DFT results

Au2Nb2W (I4/mmm); MACE-MPA-0 (machine-learned potential); elastic constant C44 71.36 GPa; Poisson's ratio (Hill average) 0.341; longitudinal speed of sound in a polycrystal 3.972 km/s; transverse speed of sound in a polycrystal 1.950 km/s; elastic Debye temperature 250.9 K